First-principles data

Formula; Space group; Functional; Result
Cd2Sn2Sb3As; #5; Boltzmann equation in r²SCAN+rVV10; "share of the lattice thermal conductivity that is tunnelling between modes at 300 K by the Boltzmann equation in r2SCAN 1.71 %; mean width of the phonons, as a share of their frequency, in r2SCAN with dispersion forces at 300 K 2.0 %"
Cu2AlBS4; I-4; Boltzmann equation in r²SCAN; "share of the lattice thermal conductivity that is tunnelling between modes at 300 K by the Boltzmann equation in r2SCAN 2.05 %; ratio of the best direction's lattice thermal conductivity to the worst's at 300 K by the Boltzmann equation in r2SCAN 1.21; lattice thermal conductivity in its worst direction at 300 K by the Boltzmann equation in r2SCAN 6.60 W/(m K); mean width of the phonons, as a share of their frequency, at 300 K by the Boltzmann equation in r2SCAN 2.02 %; mean lattice thermal conductivity in r2SCAN at 300 K 7.07 W/(m K)"
yttrium scandium gallium oxide (Y2Sc2Ga2O); #139; Boltzmann equation in r²SCAN; "share of the lattice thermal conductivity that is tunnelling between modes at 300 K by the Boltzmann equation in r2SCAN 0.92 %; mean width of the phonons, as a share of their frequency, at 300 K by the Boltzmann equation in r2SCAN 0.92 %"
Pb2Tm6MnS14; P3; Boltzmann equation in r²SCAN; "share of the lattice thermal conductivity that is tunnelling between modes at 300 K by the Boltzmann equation in r2SCAN 29.67 %; mean width of the phonons, as a share of their frequency, in r2SCAN at 300 K 3.2 %"
SrCaGe; Pnma; Boltzmann equation in r²SCAN; "share of the lattice thermal conductivity that is tunnelling between modes at 300 K by the Boltzmann equation in r2SCAN 7.61 %; ratio of the best direction's lattice thermal conductivity to the worst's at 300 K by the Boltzmann equation in r2SCAN 1.11; lattice thermal conductivity in its worst direction at 300 K by the Boltzmann equation in r2SCAN 1.71 W/(m K); mean width of the phonons, as a share of their frequency, at 300 K by the Boltzmann equation in r2SCAN 1.53 %; mean lattice thermal conductivity in r2SCAN at 300 K 1.8 W/(m K)"
Ca3Sn2O7; Cmc21; Boltzmann equation in r²SCAN; "share of the lattice thermal conductivity that is tunnelling between modes at 300 K by the Boltzmann equation in r2SCAN 13.46 %; ratio of the best direction's lattice thermal conductivity to the worst's at 300 K by the Boltzmann equation in r2SCAN 1.29; lattice thermal conductivity in its worst direction at 300 K by the Boltzmann equation in r2SCAN 4.11 W/(m K); mean width of the phonons, as a share of their frequency, at 300 K by the Boltzmann equation in r2SCAN 1.99 %; mean lattice thermal conductivity in r2SCAN at 300 K 4.76 W/(m K)"
calcite-type gallium borate; -; Boltzmann equation in r²SCAN; "share of the lattice thermal conductivity that is tunnelling between modes at 300 K by the Boltzmann equation in r2SCAN 2.00 %; ratio of the best direction's lattice thermal conductivity to the worst's at 300 K by the Boltzmann equation in r2SCAN 1.04; lattice thermal conductivity in its worst direction at 300 K by the Boltzmann equation in r2SCAN 16.88 W/(m K); mean width of the phonons, as a share of their frequency, at 300 K by the Boltzmann equation in r2SCAN 1.10 %; mean lattice thermal conductivity in r2SCAN at 300 K 17.08 W/(m K)"
yttrium telluride (Y2Te5); #63; Boltzmann equation in r²SCAN+D4; "share of the lattice thermal conductivity that is tunnelling between modes at 300 K by the Boltzmann equation in r2SCAN 9.00 %; mean width of the phonons, as a share of their frequency, in r2SCAN with dispersion forces at 300 K 1.7 %"
CaAl4O7 (calcium dialuminate); #15; Boltzmann equation in r²SCAN; "share of the lattice thermal conductivity that is tunnelling between modes at 300 K by the Boltzmann equation in r2SCAN 6.95 %; ratio of the best direction's lattice thermal conductivity to the worst's at 300 K by the Boltzmann equation in r2SCAN 1.53; lattice thermal conductivity in its worst direction at 300 K by the Boltzmann equation in r2SCAN 7.99 W/(m K); mean width of the phonons, as a share of their frequency, at 300 K by the Boltzmann equation in r2SCAN 1.18 %; mean lattice thermal conductivity in r2SCAN at 300 K 9.69 W/(m K)"
magnesium tantalum nitride (Mg2TaN3); #36; Boltzmann equation in r²SCAN+rVV10; "share of the lattice thermal conductivity that is tunnelling between modes at 300 K by the Boltzmann equation in r2SCAN 0.44 %; ratio of the best direction's lattice thermal conductivity to the worst's at 300 K by the Boltzmann equation in r2SCAN 1.19; lattice thermal conductivity in its worst direction at 300 K by the Boltzmann equation in r2SCAN 31.73 W/(m K); mean width of the phonons, as a share of their frequency, at 300 K by the Boltzmann equation in r2SCAN 0.60 %; mean lattice thermal conductivity at 300 K by the Boltzmann equation in r2SCAN 33.76 W/(m K)"
Y2SnSe; I41/amd; Boltzmann equation in r²SCAN; "share of the lattice thermal conductivity that is tunnelling between modes at 300 K by the Boltzmann equation in r2SCAN 2.36 %; mean width of the phonons, as a share of their frequency, at 300 K by the Boltzmann equation in r2SCAN 0.70 %"
Ba3B2S6; #15; Boltzmann equation in r²SCAN; "share of the lattice thermal conductivity that is tunnelling between modes at 300 K by the Boltzmann equation in r2SCAN 10.51 %; ratio of the best direction's lattice thermal conductivity to the worst's at 300 K by the Boltzmann equation in r2SCAN 1.27; lattice thermal conductivity in its worst direction at 300 K by the Boltzmann equation in r2SCAN 1.25 W/(m K); mean width of the phonons, as a share of their frequency, at 300 K by the Boltzmann equation in r2SCAN 2.58 %; mean lattice thermal conductivity in r2SCAN at 300 K 1.41 W/(m K)"